crystal & symmetry & case & functional & remark & result \\
\hline
CuHg$_{2}$BSe$_{4}$ & I$\bar{4}$, tetragonal & Ga$_{\mathrm{B}}$, 1 of 5 replaced & PBEsol+D3(BJ) & doubtful: it includes the strain energy of another functional's geometry & ΔE$_{sub}$ -1.1 eV \\
MgZn3O4 & C2/m & (100) surface, 11.0 Å film & DFT-PBEsol & - & surface energy γ 0.7 J/m^2 \\
MgY$_{2}$In$_{9}$ & P4/mmm, tetragonal & v$_{\mathrm{In}}^{0}$ (site 1 of 4), supercell size: 24 atoms, reference: pure elements & PET-MAD-S 1.6 (machine-learned potential) & - & ΔE$_{f}$ 0.5 eV \\
Ti2WMoC4 & R3m & (11-20) surface, 4.6 Å film & PET-OMat-S (machine-learned potential) & - & surface energy γ 2.8 J/m^2 \\